| compound | space group | functional | net spin moment [Bohr magnetons per atom] |
|---|---|---|---|
| Ca3SiSe5 | P21/m | r2SCAN | 0.00 |
| V5B4 | I4/mmm | r2SCAN | 0.00 |
| BaBiZnF7 | P21/c | r2SCAN | 0.00 |
| HfMoRu | Cmcm | r2SCAN | 0.00 |
| ordered PbSn0.5Ge0.5Te2 | Imma | r²SCAN+rVV10 | 0.00 |
| Ga2SnO3 | R-3 | r²SCAN+rVV10 | 0.00 |
| W5Be4B4 | I4/mmm | r2SCAN | 0.00 |
| InTaO | R-3m | r2SCAN | 0.00 |
| Cr8FeSi3 | P42/mmc | r2SCAN | 0.16 |
| Ag2TeO2 | P21/m | r²SCAN+rVV10 | 0.00 |
| SrInAlO4 | Pna21 | r2SCAN | 0.00 |
| AgCoBr3 | R3c | r²SCAN+rVV10 | 0.00 |